First-principles data

[PBE0-D3(BJ)] gaseous TiPh(OMe)3: molecular dipole moment = 2.02 D, highest occupied molecular orbital (HOMO) energy = -6.84 eV, theoretical HOMO–LUMO gap = 5.80 eV, ZPE = 564.9 kJ mol⁻¹, standard-state entropy at 298 K = 575 J/(mol K), strongest IR band position (harmonic) = 1204 cm^-1
[scalar-relativistic r2SCAN] an isolated pair of neutral W and Tl atoms, lowest electronic state found, positive if the Tl end is positive: electric dipole moment at an internuclear distance of 1 Å = -4.00 D, electric dipole moment at an internuclear distance of 1.1 Å = 0.19 D, electric dipole moment at an internuclear distance of 1.2 Å = -0.25 D, electric dipole moment at an internuclear distance of 1.3 Å = -2.68 D, electric dipole moment at an internuclear distance of 1.4 Å = -2.20 D, electric dipole moment at an internuclear distance of 1.5 Å = -3.17 D
[ωB97X-D3(BJ)] gaseous RuH(Me-amd)2Cl(CO), Me-amd: N,N'-dimethylacetamidinate (remark: a species has a lower, rearranged form): electric dipole moment = 0.26 D
[ωB97M-V without VV10//ωB97X-D3(BJ)] gaseous Ti(NH2)(NMe2), name: amido(dimethylamido)titanium (remark: a structure keeps a stray imaginary mode): electric dipole moment = 1.15 D
[scalar-relativistic r2SCAN] Li–O pair (neutral atoms, isolated), lowest electronic state found, positive if the O end is positive: electric dipole moment at an internuclear distance of 0.6 Å = 2.50 D, electric dipole moment at an internuclear distance of 0.7 Å = 1.32 D, electric dipole moment at an internuclear distance of 0.8 Å = -1.56 D, electric dipole moment at an internuclear distance of 0.9 Å = -2.88 D, electric dipole moment at an internuclear distance of 1 Å = -3.34 D, electric dipole moment at an internuclear distance of 1.1 Å = -3.70 D
[rev-vdW-DF2] gaseous Sn2F4, from the crystal with space group C2/c, 4 formula units per primitive cell: electric dipole moment = 0.00 D, harmonic frequency of the softest vibrational mode = 26 cm^-1, mean Sn–F bond distance = 2.089 Å
[ωB97X-D3(BJ)] gaseous Cu(CH3): electric dipole moment = 2.47 D
[ωB97X-D3(BJ)] gaseous In(C2H5)(CH3)2: electric dipole moment = 0.13 D
[ωB97M-V without VV10//ωB97X-D3(BJ)] gaseous Nb(NtBu)F3, name: (tert-butylimido)trifluoroniobium: electric dipole moment = 2.30 D
[ωB97X-D3(BJ)] gaseous Ru(Si(OSiH3)3)(CH3)(chd)(CO)2, chd: 1,3-cyclohexadiene: electric dipole moment = 4.62 D
[scalar-relativistic r2SCAN] Co–Rb pair (neutral atoms, isolated), lowest electronic state found, positive if the Rb end is positive: electric dipole moment at an internuclear distance of 2 Å = 6.15 D, electric dipole moment at an internuclear distance of 2.2 Å = 6.53 D, electric dipole moment at an internuclear distance of 2.4 Å = 6.80 D
[ωB97M-V without VV10//ωB97X-D3(BJ)] gaseous AlH2Ph, name: dihydrido(phenyl)aluminium: electric dipole moment = 1.00 D
[PBE0-D3(BJ)] gaseous Cr(PF3)6: molecular dipole moment = 0.00 D, highest occupied molecular orbital (HOMO) energy = -8.07 eV, theoretical HOMO–LUMO gap = 7.11 eV, ZPE = 177.2 kJ mol⁻¹, standard-state entropy at 298 K = 756 J/(mol K), strongest IR band position (harmonic) = 923 cm^-1
[ωB97M-V without VV10//ωB97X-D3(BJ)] gaseous Hf(NCO)4, name: tetrakis(isocyanato)hafnium: electric dipole moment = 0.02 D
[PBE0-D3(BJ)] gaseous Al(acac)I2, acac: acetylacetonate: μ = 7.25 D, highest occupied molecular orbital energy = -7.00 eV, theoretical HOMO-LUMO gap = 4.45 eV, zero-point energy = 305.0 kJ mol⁻¹, S_m° (T = 298 K) = 481 J/(mol K)
[ωB97X-D3(BJ)] gaseous MoO2(SiBrCl2)Br (remark: a species has a lower, rearranged form): electric dipole moment = 1.34 D
[ωB97M-V without VV10//ωB97X-D3(BJ)] gaseous SnBrI, name: bromoiodotin: electric dipole moment = 2.67 D
[ωB97M-V without VV10//ωB97X-D3(BJ)] gaseous GaH(PH3), name: hydrido(phosphine)gallium: electric dipole moment = 2.15 D
[scalar-relativistic r2SCAN] Se–Hg pair (neutral atoms, isolated), lowest electronic state found, positive if the Hg end is positive: electric dipole moment at an internuclear distance of 0.35 Å = -3.82 D, electric dipole moment at an internuclear distance of 0.4 Å = -4.06 D, electric dipole moment at an internuclear distance of 0.45 Å = -1.31 D, electric dipole moment at an internuclear distance of 0.5 Å = 2.85 D, electric dipole moment at an internuclear distance of 0.6 Å = 2.47 D, electric dipole moment at an internuclear distance of 0.7 Å = 1.15 D
[PBE0-D3(BJ)] gaseous MnCp(CO)2(PEt3): molecular dipole moment = 4.24 D, highest occupied molecular orbital (HOMO) energy = -5.80 eV, theoretical HOMO–LUMO gap = 5.41 eV, ZPE = 801.4 kJ mol⁻¹, standard-state entropy at 298 K = 591 J/(mol K), strongest IR band position (harmonic) = 1994 cm^-1
[scalar-relativistic r2SCAN] Y–Ru pair (neutral atoms, isolated), lowest electronic state found, positive if the Ru end is positive: electric dipole moment at an internuclear distance of 0.7 Å = -3.39 D, electric dipole moment at an internuclear distance of 0.8 Å = -1.77 D, electric dipole moment at an internuclear distance of 0.9 Å = -1.66 D, electric dipole moment at an internuclear distance of 1 Å = -2.35 D, electric dipole moment at an internuclear distance of 1.1 Å = -3.04 D, electric dipole moment at an internuclear distance of 1.2 Å = -3.52 D
[ωB97M-V without VV10//ωB97X-D3(BJ)] gaseous InMe(OiPr), name: isopropoxo(methyl)indium: electric dipole moment = 1.38 D
[ωB97M-V without VV10//ωB97X-D3(BJ)] gaseous Ru(OAc)3, name: tris(acetato)ruthenium: electric dipole moment = 0.14 D
[PBE0-D3(BJ)] gaseous [BCl2(SMe)]2: molecular dipole moment = 1.82 D, highest occupied molecular orbital (HOMO) energy = -8.15 eV, theoretical HOMO–LUMO gap = 7.22 eV, ZPE = 245.9 kJ mol⁻¹, standard-state entropy at 298 K = 485 J/(mol K), strongest IR band position (harmonic) = 718 cm^-1